Simulation summary

Within PBEsol ΔSCF on r2SCAN geometries, a complex of Zn-site Al and Zn-site In in zinc-blende ZnSe in F-43m, cubic (charge 0, atom: Se with 2 Zn at 2.42 Å, 1 Al at 2.45 Å and 1 In at 2.83 Å, 2.4 Å from the defect) (remark: such values missed their lab check, which had only other elements) is found to have a Se 3d core-level shift relative to the perfect crystal of -0.47 eV.
A complex of a vacancy on the W sublattice and a H interstitial in 2H-WSe2 in P6_3/mmc, hexagonal (2H polytype, at the measured lattice, charge +1, atom: Se with 1 H at 1.49 Å and 2 W at 2.56 Å, 1.5 Å from the defect) was studied in r2SCAN ΔSCF (remark: such values missed their lab check, which had only other elements; the ground state's spin is unsure; less sure, as charge may have moved towards the hole), where its Se 3d core-level shift relative to the perfect crystal equals 0.93 eV and its final-state contribution to the Se 3d core-level shift relative to the perfect crystal equals 0.15 eV.